First-principles data

Calculations on interstitial Si in diamond cubic Si in Fd-3m (charge -1, spin 1/2, about C2v symmetry, nucleus: Si with 4 Si at 2.35 to 2.37 Å, 5.25 Å from the atom with the most spin, mean of 4 alike) with DD-PBE0 on HSE06 geometries (remark: probably depends on the cell's size; sensitive to the k-mesh; rough, as it's sensitive to the k-mesh; the isotropic part lacks core polarization) yield an isotropic ²⁹Si hyperfine coupling a of -3.51 MHz and an axial ²⁹Si hyperfine coupling b (A∥ = a + 2b) of -1.40 MHz.